## K3Na2Br5 (space group I4/mmm)
PBEsol results
remark: without LO-TO splitting
highest phonon wavenumber at q = 0 (without LO–TO splitting): 168 cm^-1

## ordered Hf0.5Ti0.5IrSi2 (space group Pm, monoclinic)
PET-MAD-S 1.6 (machine-learned potential) results
enthalpy of formation: -0.5 eV atom⁻¹

## Mg6ZnO7 (space group R-3m, rhombohedral), under uniaxial strain of +2% in the [11-20] direction, other dimensions fixed
HSE06+D4 results
calculated minimum vertical band gap: 5.228 eV

## CsSnClIBr (space group P4/mmm), +1.2% uniaxial strain along [100]
PBE results
mean atomic volume: 43 Å3/atom

## CsCl-type RbI (space group Pm-3m), +2% biaxial strain in the (001) plane, other dimensions held
GW (G₀W₀@PBE) results
calculated energy gap: 5.4 eV
expt.: unstrained RbI (rocksalt, Fm-3m): band gap 6.1 eV

## Si2CN4 (space group Aea2), +2% biaxial strain in the (001) plane, other dimensions held
PBEsol results
calculated energy gap: 4.1 eV

## ScBa2BiO6 (space group Fm-3m, cubic), ordered P4/mmm structure with 100% unlike-atom pairs
LDA results
remark: doubtful: it includes the strain energy of another functional's geometry
configurational energy relative to the ordered P4/mmm structure containing 33% unlike pairs: -71.87 meV atom⁻¹

## FeCo2NiB4 (space group Amm2, orthorhombic), +1.2% [001] uniaxial strain
PET-OMat-S (machine-learned potential) results
E(ε) − E(0): 1.327 meV atom⁻¹
axial stress under uniaxial loading (tensile positive): 4.356 GPa

## NiAl (space group R-3m)
PBEsol results
density: 5.832 g/cm3
mean NN distance: 2.482 Å
cell length a: 2.701 Å
mean bond length between the Ni site and its 12 nearest neighbours: 2.591 Å
expt.: NiAl (B2, Pm-3m): density 5.98 g/cm³

## ordered Hf0.5Zr0.5N (space group P4/mmm, tetragonal)
r2SCAN results
remark: without LO-TO splitting
highest phonon wavenumber at q = 0 (without LO–TO splitting): 514 cm^-1

## MnCoS (space group P-43m, cubic)
SCAN results
remark: doubtful: it includes the strain energy of another functional's geometry
enthalpy of formation: 0.0 eV atom⁻¹

## AuBiOSe (space group R3m)
PBEsol results
enthalpy of formation: -0.3 eV atom⁻¹

## TiTa2V5C4 (space group P3m1, trigonal), -3% equibiaxial strain in (0001)
PBE results
density of states N(E) averaged over approximately EF ± 0.4 eV: 0.585 states/eV per atom
E(ε) − E(0): 35.23 meV atom⁻¹
direction-averaged in-plane stress σip (positive for tension): -16.68 GPa

## Sr3W2O9 (space group R-3c, rhombohedral)
HSE06@PBE results
calculated energy gap: 5.1 eV

## CaTaO3 (space group Pm-3m, cubic), -0.75% [110] uniaxial strain
PBEsol results
calculated energy gap: 0.0 eV

## Li2SnWSe6 (space group R3, rhombohedral), with the lattice vectors of Li2SnWS6
PBEsol results
density of states N(E) averaged over approximately EF ± 0.2 eV: 0.292 states/eV per atom